DFT results

A surface W atom (bonded to 10 W, and to Nb and Cl of the adsorbate; level with the adsorbate-free surface's top heavy atom; one of 4 alike) beside reacted NbCl5 (split into Cl2Nb (on W) and 3 × Cl (on W)) on clean W(110) surface (adsorption density 0.88 nm⁻²) was studied in r2SCAN on r2SCAN+rVV10 geometries (remark: other products may be lower), where its Bader effective charge of tungsten in the ground state equals 0.03 e, its Bader charge of W with the core hole (hole charge included) equals -0.56 e and its initial-state W 4f7/2 CLS range over like atoms (max − min) equals 0.33 eV.